Simulation summary

Calculations on an individual Si atom on the (100) surface of W with GGA-PBEsol (remark: the same calculation in r2SCAN+rVV10 missed its lab check on barriers) yield an adatom migration barrier for hopping in the most favorable direction of 2.082 eV, an adatom migration barrier for hopping in the second most favorable direction of 2.198 eV and an E_exch, barrier for swapping with a top-layer atom of 2.195 eV.
Calculations on gaseous Si(vinyl) (name: vinylsilicon) with binary-encounter-Bethe (BEB) theory on Hartree-Fock orbitals with an ωB97M-V threshold (remark: this method missed its lab check) yield a σ_max (total electron-impact ionization) of 8.99 Å².
Calculations on the band of the bend of OH bonded to three Hf (mixed with the twist of NH2 bonded to two Hf; the lower in wavenumber of 2 such; one mode per cell) at the reacting site after the step N-H* + HfCl4 → N-HfCl3* + HCl on aminated monoclinic-phase HfO2(001) surface with 3.8 nm⁻² bridging NH2 plus 3.8 nm⁻² bridging OH (supercell cross-section 1.1 nm²) with rev-vdW-DF2 (remark: such values missed their lab check in r2SCAN+rVV10; the product may have lower forms) yield a harmonic vibrational wavenumber ν̃ of 685 cm^-1.
Calculations on H loss from surface-bound AlH2(acac) on Mo(110), yielding AlH(acac)* and H* (acac: acetylacetonate) with r²SCAN+rVV10//rev-vdW-DF2 (remark: this method puts whole depositions too far uphill) yield a ΔE of reaction with adsorbates at infinite separation of -0.43 eV.
With r²SCAN+rVV10, we obtain for a loss peak (mostly the umbrella of CH3 bonded to Al) in the infrared difference spectrum (after less before, reacting groups only, field normal to the surface, 20 cm-1 line width) of the step O-AlMe(OiPr)* + H2O → O-Al(OH)(OiPr)* + CH4 (earlier: AlMe2(OiPr) monomer binds at O-H and loses Me as CH4) on amorphous InGaZnO4 with 6.9 OH/nm² (supercell cross-section 1.2 nm²) (remark: not checked against measurements; one small patch, and a learned potential made the glass; the product may have lower forms) an infrared (IR) absorption intensity lost per simulation cell, as for one line of the same height of 20 km/mol.
With r²SCAN + T-matrix and Boltzmann transport, we obtain for a Pt interstitial in Ge-I (zero net charge) (remark: this method missed its lab check) a critical defect concentration for a 10% drop in κL at 300 K of 4e+18 cm⁻³ and a critical defect concentration for a 50% drop in κL at 300 K of 8e+19 cm⁻³.
With r²SCAN+rVV10, we obtain for the etch step CF4(g) → CF3 (on 1 Ru) + F (on 1 Ru), where the CF3 is held only through its F, with no bond from its C to the surface (CF4 breaking its C-F bond) on pristine RuO2(110) surface (1.18 nm^2 surface supercell) (remark: a far lower form of the product probably exists; r2SCAN+rVV10's magnetism here may be an artefact) a ΔZPE of reaction (separated reactants → product) of -0.04 eV.
Calculations on a zero-bias junction of w-Al0.67Sc0.33N(0001) with Ti-terminated TiN(111) on both sides (8 cation planes thick, ordered alloy with zigzag chains of the rarer cation, rock-salt TiN strained to fit the film, abrupt single-domain model, with Sc in place of all the outermost cations at its top interface, polarized toward the top interface) with TASK on r²SCAN+rVV10 geometries (remark: not checked against measurements; the electrode is strained by up to 5.6%) yield a normal component of the electric field within the film (negative if directed against the polarisation) of 5.7 MV/cm.
With r²SCAN, we obtain for InP (F-43m) with Hg on 1.56% of the In sites (3.1×10²⁰ cm⁻³) (periodic array of neutral dopants, at the undoped r2SCAN+rVV10 lattice, no spin-orbit coupling) (remark: not checked against measurements) a height of the valence-band maximum (VBM) above the Fermi energy of 0.107 eV and a conduction band edge energy measured from the Fermi level of 1.121 eV.
Calculations on an O atom (bonded to 4 In at 2.05 to 2.29 Å) in a-InGaZnO (In:Ga:Zn = 10:1:1) (quenched, defect-free, sample ID 6) with LAK on r²SCAN geometries (remark: such values missed their lab check; a learned potential made the glass) yield a nuclear quadrupole coupling constant C_Q of ¹⁷O of 1.47 MHz.
Calculations on the band of the scissor of CH2 bonded to C and N (mixed with the antisymmetric deformation of CH3 bonded to C; 5 modes per cell) at the reacting site after the step O-H* + Hf(NEt2)4 → O-Hf(NEt2)3* + HNEt2 on SiO2(101) (α-cristobalite, 4.9 single silanols/nm²) (supercell cross-section 1.6 nm²) with rev-vdW-DF2 (remark: such values missed their lab check in r2SCAN+rVV10; the product may have lower forms) yield a harmonic vibrational frequency (intensity-weighted average) of 1445 cm^-1.
With ωB97M-V/C-PCM//B3LYP-D4, we obtain for the aqueous cleavage of the Si-Si bond of Si(OH)3-SiH2CH3 (a cluster model of carbon-doped silicon) by HF (3 additional explicit water molecules, 1 M etchant, associative mechanism) (remark: this method missed its lab check; the change with temperature is unreliable) a log10 of the pseudo-first-order Eyring rate constant per bond in s⁻¹ at 80 °C and 1 mol/L etchant of -5.1.
With LDA, we obtain for polar orthorhombic (Pca21) HfO2 with Lu on 6.25% of the cation sites and compensating vacancies on 1.56% of the O sites ((001) film at -2% biaxial strain, one quasi-random Hf30Lu2O63 cell, single domain, axis 1 the long one and 3 along the polarization as counted from fluorite) (remark: not checked against measurements) an elastic modulus C11 of 466 GPa, an elastic modulus C22 of 411 GPa, an elastic modulus C33 of 434 GPa, an elastic modulus C23 of 159 GPa, an elastic modulus C13 of 160 GPa and an elastic modulus C12 of 215 GPa.
Calculations on an extra oxygen atom in an interstitial position near the boundary between Al2O3 (amorphous) and In2O3(001) (bixbyite) (5.0 Å from interface 1 in a-Al2O3, coordinated by 2 Al and 1 O in the 0 charge state and by 3 Al in the -2 charge state) with HSE06 (remark: one site in one model) yield a net spin magnetic moment in charge state 0 of 0.00 μ_B, a nearest-neighbour distance of the O atom (O–O), q = 0 of 1.436 Å and an IAO atomic charge of O for the defect in charge state 0 of -0.44 e.
With HSE06, we obtain for Au replacing Mg in rutile MgF2 (μi = μi(pure element) for every species) (remark: not checked against measurements) a formation energy with the Fermi level at midgap of 9.70 eV, a stable charge state q at midgap EF of 0.00 e, an E_f(q = +2, EF = E_VBM) of 5.76 eV, an E_f(q = +1, EF = E_VBM) of 6.72 eV, an E_f(q = 0, EF = E_VBM) of 9.70 eV and an E_f(q = -1, EF = E_VBM) of 15.07 eV.
With PBEsol on r²SCAN geometries, we obtain for sodium interstitial in amorphous Ta4N5 (largest-void insertion with ionic relaxation, mean of the per-site values) (remark: the same calculation in r2SCAN missed its lab check; a learned potential made the glass; the glass settled further at some sites; an estimate, as the glass settled further at some sites; single hops understate the barrier to diffusion) a solution energy at the transition state of the lowest-barrier hop (bulk Na reference) of 2.12 eV.
With B3LYP-D4/C-PCM with no outer waters, we obtain for the aqueous [Cu(C6H18N4)]⁺ ion (roughly tetrahedral, singlet, ligand bound by 4 amine N; ligand, in any protonation state: triethylenetetramine) a shortest amine N–Cu bond of 2.048 Å and a longest Cu–N_amine bond length of 2.290 Å.
Calculations on a H interstitial complexed with In replacing Zn in wurtzite ZnO (net spin moment: 1 μB for charge +1, 0 μB for charge 0, metastable defect configuration for charge +1) with HISS (remark: one charge is never the lowest (negative U); the pair isn't bound at some charges; such barriers missed their lab check, and real ones can be far lower) yield a classical e⁻ capture barrier (CCD curve crossing, q_initial = +1) of 0.02 eV, an Eb (Marcus), electron capture, q = +1 of 0.05 eV, a classical hole-capture energy barrier from the crossing of the configuration-coordinate curves, initial charge 0 of 0.21 eV and a hole capture barrier from Marcus theory (initial charge state 0) of 0.06 eV.
With r²SCAN, we obtain for a Ga atom (with a share of the trapped electrons; neighbours O at 1.86, 1.87 and 1.92 Å; nearest metal Ga at 2.63 Å; 1.62 Å from the defect) at an O vacancy (charge 0; the missing O was bonded to 2 Ga and 1 Zn; nearest metals Ga at 1.5 Å, Ga at 1.6 Å, Zn at 2.3 Å, Zn at 3.3 Å and Ga at 3.6 Å) in amorphous gallium-zinc oxide (1:1 Ga:Zn) (remark: not checked against measurements; a learned potential made the glass; with the core hole its sign may differ) a Ga 1s BE shift (initial state only) vs. mean Ga BE of the defect-free film of 0.06 eV and an initial-state ΔBE(Ga 1s) vs. the same atom without the defect of 0.22 eV.
Calculations on adsorbed Co(Me-amd) → adsorbed Co + adsorbed Me-amd on an Co(0001) slab (Me-amd: N,N'-dimethylacetamidinate) with rev-vdW-DF2 (remark: this method missed its lab check; the saddle has no imaginary mode on a rigid slab) yield an Ea from the adsorbed reactant of 0.22 eV.
With r²SCAN+rVV10//rev-vdW-DF2, we obtain for SiH2I adsorbed on Co/Si-terminated CoSi(100) precovered with 4.3 PF3 per nm² (1.17 nm² cell) (remark: the same calculation in rev-vdW-DF2 missed its lab check on clean surfaces; the slab's lower magnetic state isn't used) a formation energy E_f with respect to gaseous SiH4, HI and H2 of -1.72 eV and an adsorption energy difference from the bare surface (positive if weaker) of 1.31 eV.
With r²SCAN, we obtain for a threefold-coordinated Ga atom with one dangling bond and three As neighbours, near the interface between Al2O3 and In0.5Ga0.5As(110) (1.2 Å into the In0.5Ga0.5As from interface 1, the upper (110) face of In0.5Ga0.5As against Al2O3, total charge +1, reaction: Ga-H → bare Ga + H in a nearby bond) (remark: one path at one site in one model; the bonds that change differ from those named; not checked against measurements) a relative energy of the transition state, referenced to the neutral passivated site and an In0.5Ga0.5As VBM hole of 1.26 eV and a final-state energy relative to the neutral passivated site and a hole at the In0.5Ga0.5As valence-band maximum of 1.05 eV.
With rev-vdW-DF2, we obtain for an ordered monolayer of the alkyne C12H5F17 (Si-H* + R-C≡CH → Si-CH=CHR*, R = 1H,1H,2H,2H-perfluorodecyl) on Si(110), with one H on each top Si atom (2.39 molecules per nm², 1 per cell) (remark: this kind of calculation missed its lab check) a SAM thickness (uncoated surface's top atom to molecules' top atom, H atoms excluded) of 11.5 Å.
Calculations on Mg replacing Ga complexed with Cd replacing Ga in wurtzite GaN (charge -1, spin 1/2, about Cs symmetry, nucleus: Ga with 4 N at 1.91 to 1.95 Å, 1.91 Å from the atom with the most spin, mean of 2 alike) with HSE06 yield a ⁶⁹Ga nuclear quadrupole coupling eQV_zz/h of 8.40 MHz, a quadrupole asymmetry parameter of 0.60, a N↑ − N↓ in the atom's Voronoi cell of -0.006 electrons, a site-projected net spin of s character (PAW sphere) of -0.005 electrons, a site-projected net spin of p character (PAW sphere) of -0.011 electrons and an atomic d spin population ρd (PAW sphere) of 0.008 electrons.